DFT results

* BaPt₂Sn₂ (space group P2₁/m, no. 11): r2SCAN meta-GGA modulus of elasticity in shear 26 GPa, E-modulus 72 GPa
* ZrTa2C2 (space group R-3m): a learned potential, harmonic, on a structure that the potential relaxed and DFT didn't lowest Γ-point optical phonon frequency from a machine-learned potential (negative if imaginary) 101 1/cm, highest Γ-point phonon frequency without LO-TO splitting (machine-learning potential) 626 1/cm, lowest cell-doubling zone-boundary phonon frequency (MLIP, imaginary modes shown as negative) 62 1/cm, largest imaginary phonon frequency from a machine-learning potential (given as negative, 0 if none) 0 1/cm, MLIP maximum phonon frequency 677 1/cm, average phonon frequency from a machine-learning interatomic potential 354 1/cm
* ErAsSe (space group Pnma, no. 62): Boltzmann equation in r²SCAN+rVV10 coherence fraction κC/(κP + κC) at 300 K from r2SCAN BTE calculations 1.82 %, mean fractional phonon linewidth at T = 300 K from r²SCAN Boltzmann transport calculations 0.70 %
* MgPdBi₂ (space group P4/nmm, no. 129): r²SCAN+rVV10 magnetization M 0.00 Bohr magnetons per atom
* WO₃ (space group Pbcm, no. 57): HSE06 hybrid DFT magnetization M 0.00 Bohr magnetons per atom
* spinel ZnIn2O4 (space group Fd-3m): r²SCANh (remark: without LO-TO splitting) maximum zone-center phonon frequency (no LO-TO splitting) 612 1/cm
* In4S3 (space group Pnnm): perturbation theory (r²SCAN) ε∞ (AMSET input) 10.5
* La₂CdGe₃ (space group Pnma, no. 62): r2SCAN meta-GGA hardening of the highest Raman-active phonon for 1% linear compression 8.89 1/cm